A Sr atom occupying a K lattice site (10-fold site) in K5PdO2Br (P4/mmm, #123) (1 out of 20) was studied in r2SCAN+rVV10, where its substitution energy equals -0.52 eV.

An Y atom occupying a Hf lattice site in ScHfZr2 (P4/mmm, #123) (1 out of 8) was studied in SevenNet-l3i5 (machine-learned potential), where its substitution energy equals 0.22 eV.